an O vacancy near the interface of amorphous HfO2 on amorphous Al2O3, 5.5 Å into the amorphous HfO2 from interface 1, at a site bonded to 3 Hf; r2SCAN (remark: one site in one model; shallow levels aren't counted; a lower structure may be missing); stable charge state at the a-HfO2 VBM 2 e; most stable charge state when E_F lies at the CBM of a-HfO2 0.00 e
O vacancy with 2 added H atoms near the amorphous HfO2/amorphous SiO2 interface, a-SiO2 side of interface 1, d = 1.5 Å; HISS (remark: one site in one model; shallow levels aren't counted; the passivant doesn't stay bonded at the defect; includes a wider rearrangement of the stack; its depth differs with its charge); stable charge state at the a-HfO2 VBM 4 e; most stable charge state when E_F lies at the CBM of a-HfO2 0.00 e